Q: What does DFT-LDA give for a neutral Te-site vacancy (site 1 of 2) in a sheet of copper aluminum telluride (36-atom cell)?
A: The electron affinity is 3.79 eV.